* amorphous InGaZnO4 (cooled at 3 K/ps), In atom (neighbours O at 2.05, 2.12, 2.18, 2.19 and 2.22 Å; nearest metal Zn at 3.06 Å; 4.6 Å from the defect) at an O vacancy holding one H (charge 0; as H on metal; the missing O was bonded to 3 In; nearest metals In at 2.1 Å, In at 2.1 Å, In at 2.2 Å, Zn at 2.9 Å and Ga at 3.5 Å): HSE06 on r²SCAN geometries (remark: a learned potential made the glass; it may ionize in a larger cell; this form is never the stable one in HSE06) s-projected atomic spin population (PAW sphere) 0.006 electrons, p-projected spin density integrated over the atomic PAW sphere 0.004 electrons, atomic d spin population ρ_d within the PAW radius 0.001 electrons